According to r²SCAN, Au₅Rb (P6/mmm, No. 191) (remark: doubtful) has a density of states within about 0.4 eV of the Fermi level of 0.217 states/eV per atom.
According to PBEsol, MoSi₃V₄ (I4/mcm, No. 140) has a density of states within about 0.4 eV of the Fermi level of 0.712 states/eV per atom.